Simulation summary

Task: estimate the HSE06 hybrid DFT result for a Ga vacancy near the interface of Al2O3 on GaN(0001) (6.1 Å into the GaN from interface 1, the Ga face, (0001), of GaN against Al2O3, at a site bonded to 4 N) (remark: one site in one model; a metastable level; the defect moves or rebonds away from this site; this method missed its lab check; includes rebonding).
Answer: vertical level above valence band of GaN (charge +3 to +2) 2.13 eV, relaxation energy after the vertical transition (charge +3 to +2) 1.20 eV, vertical level above valence band of GaN (charge +2 to +3) -0.34 eV, relaxation energy after the vertical transition (charge +2 to +3) 1.26 eV and mass-weighted displacement ΔQ between the charge states (+3/+2) 14.2 amu^½ Å